Bi2NiPdO6 (P21/c, #14) by r²SCAN+U -> magnetic moment per atom 0.00 Bohr magnetons per atom
IrPSeS3 (C2/m, #12) by r²SCAN with spin–orbit coupling -> valence-band spin splitting Δ_v 0.00 meV, spin-splitting parameter α of the valence band 0.00 eV Å, spin-splitting energy ΔE (CB) 0.00 meV, spin-splitting parameter α of the conduction band 0.00 eV Å
KGdSe4 (P4/nbm, #125) by r²SCAN+rVV10 -> in-plane electron effective mass m*_ab 0.38 m0, electron effective mass m_e* along the c direction 4.8 m0
V6O11F (C2, #5) by r²SCAN+U -> shear modulus μ 110 GPa, Young's modulus 284 GPa, Poisson's ratio σ 0.29, D_calc 4.62 g/cm^3, bulk modulus under hydrostatic loading 220 GPa, universal anisotropy index A^U 0.94
Sr3SiO5 (I4/mcm) by DFT-HSE06 -> calculated minimum vertical gap between the valence and conduction bands 5.59 eV, calculated electronic band gap E_g with SOC included 5.56 eV
Ca12Zn6Al (Im-3) by DFT-r2SCAN -> colour parameter L* 86, a* (CIELAB colour) 0.00, CIELAB yellow-blue coordinate b* 8, chroma C* 8
Sc2HfTiP4 (P2/m, #10) by DFT-r2SCAN -> mean Sc Bader volume 10.4 Å³, mean Hf Bader volume 12.9 Å³, mean Ti Bader volume 10.1 Å³, mean P Bader volume 24.3 Å³
C4H2Cl2N4O3 (P21/c, #14) by r²SCAN+rVV10 -> occupation n_2p per C atom 2.4, occupied C 2p band center relative to the valence band maximum -5.88 eV, occupation n_1s per H atom 0.3, occupied H 1s band center relative to the valence band maximum -7.57 eV, occupation n_2p per O atom 4.3, occupied O 2p band center relative to the valence band maximum -4.92 eV
LaInAs (P4/nmm, #129) by r²SCAN+rVV10 -> N(E_F) 0.30 per eV per atom
BaCoSbO5 (C2/c) by r²SCAN+U -> mean Ba Bader volume 22.8 Å³, mean Co Bader volume 10.2 Å³, mean Sb Bader volume 9.0 Å³, mean O Bader volume 14.4 Å³
LaMg16Al12 (R3m, #160) by DFT-r2SCAN -> main component V_zz of the EFG tensor at La -1.49 ×10²¹ V/m², quadrupole asymmetry parameter for lanthanum 0.00, magnitude of the La quadrupole coupling constant 7.43 MHz, maximum lanthanum nuclear quadrupole resonance (NQR) frequency 1.59 MHz
La2MgRh4Bi3 (P-4m2) by DFT-r2SCAN -> formation enthalpy -0.62 eV per atom
HoNi2B2 (C2/c, #15) by DFT-r2SCAN -> magnitude of the B quadrupole coupling constant 0.825 MHz, maximum boron nuclear quadrupole resonance (NQR) frequency 0.435 MHz
Zr3Ga (I4/mmm, #139) by DFT-r2SCAN -> average Bader charge of Zr 0.49 e, average Bader charge of Ga -1.48 e
MoFe4Ni (F-43m) by DFT-r2SCAN -> magnetic moment on the molybdenum atom -1.27 μB, magnetic moment on the iron atom 2.31 μB, magnetic moment on the nickel atom 0.48 μB
EuP5O14 (P21/c) by DFT-r2SCAN -> magnetic moment on the europium atom 5.94 μB
Ta2NbW5 (I4/mmm, #139) by DFT-r2SCAN -> ratio of absorption cross-section to particle volume for a small sphere suspended in water at wavelengths of 400 to 700 nm 13 μm²/μm³, ratio of absorption cross-section to particle volume for a small sphere suspended in water at wavelengths of 700 to 1350 nm 4.4 μm²/μm³
LiBe2AsH2 (P21/m, #11) by DFT-r2SCAN -> electron effective mass at 14° from [101] 0.43 m0, effective electron mass in the b direction 0.59 m0, electron effective mass at 9° from [10−1] 0.69 m0
La4Ag3Ga (P4/mmm, #123) by DFT-r2SCAN -> bulk modulus under hydrostatic loading 54.5 GPa
Sb2Te2Se (Pnma, #62), 121Sb Mössbauer spectroscopy by r²SCAN+rVV10 -> mean isomer shift δ with respect to InSb -4.90 mm/s
Ra2YV3O8 (Cmmm) by r²SCAN+U -> atomic volume 13.4 Å^3/atom
CaWB4 (Pbam, #55) by DFT-r2SCAN -> real relative permittivity (n² − k²) at 633 nm 13, imaginary dielectric function ε_2(633 nm) 16
Nb2BP (P63/mmc) by DFT-r2SCAN -> occupation n_4d per Nb atom 4.2, Nb 4d-band center vs. E_F (occupied states) -3.12 eV, occupation n_2p per B atom 2.4, B 2p-band center vs. E_F (occupied states) -2.95 eV, occupation n_3p per P atom 3.5, P 3p-band center vs. E_F (occupied states) -3.81 eV
Ba2PdAu4Ge3 (P-4m2, #115) by DFT-r2SCAN -> formation enthalpy -0.51 eV per atom